Simulation summary

monoclinic Zr5Ru (C2/m, No. 12)
functional: r2SCAN
elastic constant (C44): 46.5 GPa
elastic constant (C55): 48.9 GPa
elastic constant (C66): 49.8 GPa
elastic constant (C15): -3.2 GPa
elastic constant (C25): -3.9 GPa
elastic constant (C35): 15.7 GPa

C7H3OClF2 (P-1)
functional: r²SCAN+rVV10
elastic constant (C11): 32.2 GPa
elastic constant (C12): 4.5 GPa
elastic constant (C13): 8.8 GPa
elastic constant (C22): 19.0 GPa
elastic constant (C23): 4.1 GPa
elastic constant (C33): 38.6 GPa

NiRhCuZn (F-43m)
functional: r2SCAN
elastic constant (C11): 210 GPa
elastic constant (C12): 177 GPa
elastic constant (C44): 115 GPa

orthorhombic Ti6SiN4 (Cmcm, No. 63)
functional: r2SCAN
elastic constant (C44): 132 GPa
elastic constant (C55): 161 GPa
elastic constant (C66): 180 GPa